The (100) surface of barium carbonate (C2/m, #12) (10.1 Å thin film) was studied in PBEsol, where its surface formation energy equals 0.4 J/m^2.

Within revPBE, the (11-20) surface of GaAl2P3 (P3m1) (7.7 Å film) (remark: doubtful: it includes the strain energy of another functional's geometry) is found to have a surface formation energy of 0.8 J/m^2.

The (001) surface of cristobalite-type germanium dioxide (P41212, #92) (7.2 Å thin film) was studied in PBEsol, where its surface formation energy equals 1.5 J/m^2.

Within PBE, the (11-20) surface of greenockite (cadmium sulfide) (10.3 Å thin film) (remark: doubtful: it includes the strain energy of another functional's geometry) is found to have a surface formation energy of 0.3 J/m^2.

Within SCAN, the (100) surface of GaIn4As5 (Imm2, #44) (8.6 Å thin film) (remark: doubtful: it includes the strain energy of another functional's geometry) is found to have a surface formation energy of 0.6 J/m^2.

The (11-20) surface of AlCu2Ni (R-3m, #166) (7.8 Å thin film) was studied in r2SCAN (remark: doubtful: it includes the strain energy of another functional's geometry), where its surface formation energy equals 1.5 J/m^2.

The (001) surface of Mg6SiGe2 (Immm, #71) (13.5 Å thin film) was studied in PBE (remark: doubtful: it includes the strain energy of another functional's geometry), where its surface formation energy equals 0.8 J/m^2.

The (010) surface of PdNiSi2 (Pmn21) (16.1 Å film) was studied in LDA (remark: doubtful: it includes the strain energy of another functional's geometry), where its surface formation energy equals 2.1 J/m^2.